compound; case; method; remark; net s spin on the atom (in its PAW sphere) [electrons]; net p spin on the atom (in its PAW sphere) [electrons]
amorphous InGaZnO4 (cooled at 270 K/ps); "O atom (neighbours Ga at 1.89 Å (which has 4 O), In at 2.22 Å (5 O), In at 2.22 Å (6 O), In at 2.27 Å (5 O); 2.71 Å from the defect) at an O vacancy (charge +1; the missing O was bonded to 2 In and 2 Zn; nearest metals Zn at 1.8 Å, In at 2.0 Å, Zn at 2.1 Å, In at 2.4 Å and Ga at 3.4 Å)"; HSE06 on r2SCAN geometries; "a learned potential made the glass; it may ionize in a larger cell; this form is never the stable one in HSE06"; 0.008; 0.037